monoclinic SSe₆TeV₄ (Cm); r2SCAN+D3(BJ); volume 20.7 Å³ per atom